DFT results

HSE06+D3(BJ) gives HfSSe [C2/m, #12] a calculated VBM–CBM gap of 1.38 eV.